Simulation summary

DFT (r2SCAN) run on ZnTe [No. 216], under (111)[1-10] shear, all other stress components relaxed (remark: this method missed its lab check; another distortion may set in much earlier) finished: ideal shear strength τ_max (first peak of true stress vs. strain) = 4.25 GPa, theoretical shear strength normalised by the shear modulus = 0.212
RPBE run on ZrSi2 [No. 63], C49 phase (c < a < b setting), (100)[001] shear, remaining stress components relaxed to zero (remark: the same calculation in r2SCAN missed its lab check; in r2SCAN an instability sets in before the peak) finished: ideal shear strength τ_max (first peak of true stress vs. strain) = 16.7 GPa
DFT (r2SCAN) run on IrO2 [No. 136], rutile-type lattice, shear plane (010), shear direction [001], with relaxation of all other stresses (remark: this method missed its lab check; another distortion may set in much earlier; run without spin, though a magnetic state lies lower at the highest stress; the crystal gives way abruptly) finished: ideal shear strength τ_max (first peak of true stress vs. strain) = 39.6 GPa
DFT (PBEsol) run on GeTe [No. 160], polar rhombohedral phase, (10-11)[-12-10] shear, remaining stresses relaxed (remark: the same calculation in r2SCAN missed its lab check; the functionals may not fail in the same way; the crystal gives way abruptly) finished: ideal shear strength τ_max (first peak of true stress vs. strain) = 1.59 GPa
DFT (r2SCAN) run on SiC [No. 186], 6H polytype, pure shear stress on the (10-10) plane in the [-12-10] direction (remark: this method missed its lab check) finished: ideal shear strength τ_max (first peak of true stress vs. strain) = 38.2 GPa, theoretical shear strength normalised by the shear modulus = 0.184
DFT (PBEsol) run on AuSn [No. 194], NiAs-type crystal, [-12-10] shear loading on (10-10), cell otherwise free to relax (remark: the same calculation in r2SCAN missed its lab check; in r2SCAN an instability sets in before the peak) finished: ideal shear strength τ_max (first peak of true stress vs. strain) = 3.18 GPa
DFT (PBEsol) run on Ge [No. 227], periodically ordered alloy containing 1 Sn_Ge per 8 Ge lattice sites, neutral Ge7Sn supercell, space group P-43m, (111)[11-2] shear, all other stress components relaxed (remark: not checked against measurements; earlier instabilities weren't tested) finished: ideal shear strength τ_max (first peak of true stress vs. strain) = 3.91 GPa, engineering shear strain at peak shear stress = 21 %, solute-induced relative change in the ideal shear strength (ISS) of the host = -17.6 %
DFT (r2SCAN) run on GaSb [No. 216], under (001)[100] shear, all other stress components relaxed (remark: this method missed its lab check) finished: ideal shear strength τ_max (first peak of true stress vs. strain) = 7.80 GPa, theoretical shear strength normalised by the shear modulus = 0.180
RPBE run on Pt2Si [No. 139], under (011)[11-1] shear, all other stress components relaxed (remark: the same calculation in r2SCAN missed its lab check; the crystal gives way abruptly) finished: ideal shear strength τ_max (first peak of true stress vs. strain) = 3.08 GPa
r²SCAN+rVV10 run on WSe2 [No. 194], 2H polytype, pure shear stress on the (10-10) plane in the [-12-10] direction (remark: this method missed its lab check) finished: ideal shear strength τ_max (first peak of true stress vs. strain) = 10.3 GPa, theoretical shear strength normalised by the shear modulus = 0.128
DFT (PBEsol) run on CoSi2 [No. 225], fluorite, sheared on the (111) plane in the [1-10] direction, all other stresses relaxed to zero (remark: the same calculation in r2SCAN missed its lab check; in r2SCAN an instability sets in before the peak) finished: ideal shear strength τ_max (first peak of true stress vs. strain) = 17.7 GPa
RPBE run on VAl3 [No. 139], D022 structure, shear on the (001) plane in the [110] direction, remaining stresses relaxed to zero (remark: the same calculation in r2SCAN missed its lab check; in r2SCAN an instability sets in before the peak) finished: ideal shear strength τ_max (first peak of true stress vs. strain) = 15.1 GPa